Computed values

Calculations on a single gas-phase pair of neutral N and Rb atoms (lowest state found, E(AB) − E(A) − E(B)) with scalar-relativistic MP2 (remark: not checked against measurements) yield an interaction energy ΔE_int at 1.6 Å of 2.858 eV, an interaction energy ΔE_int at 1.8 Å of 1.613 eV, an interaction energy ΔE_int at 2 Å of 0.206 eV and an interaction energy ΔE_int at 2.2 Å of -0.486 eV.
With scalar-relativistic Hartree-Fock, we obtain for an isolated pair of neutral Li and C atoms (lowest electronic state found, relative to the separate atoms) (remark: not checked against measurements) an interaction energy ΔE_int at 0.6 Å of 37.94 eV, an interaction energy ΔE_int at 0.7 Å of 24.97 eV, an interaction energy ΔE_int at 0.8 Å of 17.43 eV, an interaction energy ΔE_int at 0.9 Å of 12.43 eV, an interaction energy ΔE_int at 1 Å of 8.804 eV and an interaction energy ΔE_int at 1.1 Å of 6.128 eV.
Calculations on a single gas-phase pair of neutral Nb and Os atoms (lowest state found, E(AB) − E(A) − E(B)) with scalar-relativistic PBE0 (remark: not checked against measurements; lacks spin-orbit coupling, which matters here) yield an interaction energy ΔE_int at 1.1 Å of 131.9 eV, an interaction energy ΔE_int at 1.2 Å of 77.32 eV, an interaction energy ΔE_int at 1.3 Å of 43.76 eV, an interaction energy ΔE_int at 1.4 Å of 23.15 eV, an interaction energy ΔE_int at 1.5 Å of 10.65 eV and an interaction energy ΔE_int at 1.6 Å of 3.265 eV.
With scalar-relativistic CCSD(T), we obtain for a single gas-phase pair of neutral C and Sc atoms (lowest state found, E(AB) − E(A) − E(B)) (remark: not checked against measurements) an interaction energy ΔE_int at 0.1 Å of 9324.5 eV, an interaction energy ΔE_int at 0.125 Å of 6554.4 eV, an interaction energy ΔE_int at 0.15 Å of 4844.1 eV, an interaction energy ΔE_int at 0.2 Å of 2873.6 eV, an interaction energy ΔE_int at 0.25 Å of 1812.1 eV and an interaction energy ΔE_int at 0.3 Å of 1198.6 eV.
Calculations on a single gas-phase pair of neutral N and Pt atoms (lowest state found, E(AB) − E(A) − E(B)) with scalar-relativistic ωB97M-V (remark: not checked against measurements; lacks spin-orbit coupling, which matters here) yield an interaction energy ΔE_int at 0.8 Å of 141.3 eV, an interaction energy ΔE_int at 0.9 Å of 79.50 eV, an interaction energy ΔE_int at 1 Å of 44.19 eV, an interaction energy ΔE_int at 1.1 Å of 23.41 eV, an interaction energy ΔE_int at 1.2 Å of 11.03 eV and an interaction energy ΔE_int at 1.3 Å of 3.763 eV.
With scalar-relativistic r2SCAN, we obtain for a single gas-phase pair of neutral Be and V atoms (lowest state found, E(AB) − E(A) − E(B)) (remark: not checked against measurements; r2SCAN's free V atom has a configuration that isn't the lowest in CCSD(T)) an interaction energy ΔE_int at 0.6 Å of 144.5 eV, an interaction energy ΔE_int at 0.7 Å of 86.41 eV, an interaction energy ΔE_int at 0.8 Å of 51.05 eV, an interaction energy ΔE_int at 0.9 Å of 30.33 eV, an interaction energy ΔE_int at 1 Å of 18.55 eV and an interaction energy ΔE_int at 1.1 Å of 11.96 eV.
With scalar-relativistic Hartree-Fock, we obtain for a single gas-phase pair of neutral Sr and Mo atoms (lowest state found, E(AB) − E(A) − E(B)) (remark: not checked against measurements; the basis may hold a barely bound electron too tightly) an interaction energy ΔE_int at 0.35 Å of 6591.6 eV.
With scalar-relativistic CCSD(T), we obtain for a single gas-phase pair of neutral Mn and Pb atoms (lowest state found, E(AB) − E(A) − E(B)) (remark: not checked against measurements) an interaction energy ΔE_int at 0.35 Å of 7432.3 eV, an interaction energy ΔE_int at 0.8 Å of 473.7 eV and an interaction energy ΔE_int at 0.9 Å of 297.6 eV.